Q: What does r2SCAN give for ScPtCuIn (space group F-43m) (on the lattice of ScPtPdIn)?
A: The intrinsic resistivity at 300 K is 32.5 μΩ·cm.

Task: estimate the PBEsol result for AuNiIrBa (space group R3m, no. 160) (at the lattice parameters of BaIrNiCu).
Answer: intrinsic resistivity at 300 K 19.9 μΩ·cm

Q: What does r2SCAN give for SnNbTi2 (space group Fm-3m, no. 225)?
A: The intrinsic resistivity at 300 K is 33.3 μΩ·cm.

Task: estimate the r2SCAN result for IrMoWTi (space group F-43m, no. 216).
Answer: intrinsic resistivity at 300 K 48.7 μΩ·cm

Task: estimate the PBEsol result for Ni2SrGe (space group P63/mmc, no. 194).
Answer: intrinsic resistivity at 300 K 11.1 μΩ·cm

Task: estimate the r2SCAN result for ZnCuPdCa (space group R3m, no. 160).
Answer: intrinsic resistivity at 300 K 9.5 μΩ·cm

Q: What does r2SCAN give for Ti3SiN2 (space group P63/mmc, no. 194)?
A: The intrinsic resistivity at 300 K is 53.0 μΩ·cm.

Task: estimate the r2SCAN result for HfAg5 (space group P4/mmm).
Answer: intrinsic resistivity at 300 K 20.0 μΩ·cm

Q: What does PBEsol give for Al6CuIr (space group P4/mmm, no. 123)?
A: The intrinsic resistivity at 300 K is 13.8 μΩ·cm.

Q: What does r2SCAN give for Zr3Mg (space group Pm-3m, no. 221)?
A: The intrinsic resistivity at 300 K is 98.9 μΩ·cm.

Task: estimate the PBEsol result for Pt3Ir (space group Pm-3m, no. 221) (at the lattice parameters of IrRh3).
Answer: intrinsic resistivity at 300 K 5.5 μΩ·cm

Task: estimate the r2SCAN result for AlNb4C2P (space group P-6m2, no. 187).
Answer: intrinsic resistivity at 300 K 26.2 μΩ·cm

Task: estimate the r2SCAN result for AlAg2Ba (space group R-3m, no. 166).
Answer: intrinsic resistivity at 300 K 19.5 μΩ·cm

Q: What does PBEsol give for Nb2WTiC4 (space group Cm) (remark: doubtful)?
A: The intrinsic resistivity at 300 K is 191.7 μΩ·cm.

Q: What does r2SCAN give for RhCoW2 (space group Pmm2, no. 25)?
A: The intrinsic resistivity at 300 K is 16.5 μΩ·cm.

Q: What does PBEsol give for La2AsTe (space group R-3m, no. 166)?
A: The intrinsic resistivity at 300 K is 24.7 μΩ·cm.

Q: What does r2SCAN give for AgGaY2 (space group Fm-3m, no. 225)?
A: The intrinsic resistivity at 300 K is 42.0 μΩ·cm.

Task: estimate the PBEsol result for Al2Cu2Pd2TiTa (space group P-4m2, no. 115).
Answer: intrinsic resistivity at 300 K 37.3 μΩ·cm

Task: estimate the PBEsol result for Mo4InC2As (space group P-6m2).
Answer: intrinsic resistivity at 300 K 48.4 μΩ·cm

Q: What does r2SCAN give for CuRh2W (space group Pmmm, no. 47)?
A: The intrinsic resistivity at 300 K is 11.9 μΩ·cm.

Task: estimate the r2SCAN result for MoZrN2 (space group Amm2, no. 38) (remark: doubtful).
Answer: intrinsic resistivity at 300 K 44.6 μΩ·cm

Q: What does PBEsol give for PtNiB2 (space group Pmn21)?
A: The intrinsic resistivity at 300 K is 35.1 μΩ·cm.

Q: What does PBEsol give for SnAuBa (space group P63/mmc, no. 194)?
A: The intrinsic resistivity at 300 K is 100.2 μΩ·cm.

Q: What does r2SCAN give for AlIrTa (space group P-62m, no. 189)?
A: The intrinsic resistivity at 300 K is 73.1 μΩ·cm.